Calculated properties

With transition-state theory on PBEsol with r2SCAN+rVV10's prefactor, we obtain for a single Mo adatom on the Cu(100) surface alloy with 25 at.% Si in the outermost layer (remark: not checked against measurements; the adatom is metastable, as it's lower once it enters or rearranges the surface; functionals disagree on its spin; the added element's arrangement is assumed; the prefactor is assumed, and may be tenfold off; only a scale, as the barrier is under 3 kT) an exchange rate per path with a surface atom at 250 °C of 2.7e+11 s⁻¹ and an exchange rate per path with a surface atom at 400 °C of 4.8e+11 s⁻¹.
With transition-state theory on r2SCAN+rVV10, we obtain for a single Mo adatom on Mo(110) with Pd in a quarter of its top layer (remark: not checked against measurements; the added element's arrangement is assumed; the prefactor is assumed, and may be tenfold off) an exchange rate per path with a surface atom at 25 °C of 5.7e-06 s⁻¹, an exchange rate per path with a surface atom at 100 °C of 0.021 s⁻¹, an exchange rate per path with a surface atom at 250 °C of 250 s⁻¹ and an exchange rate per path with a surface atom at 400 °C of 46000 s⁻¹.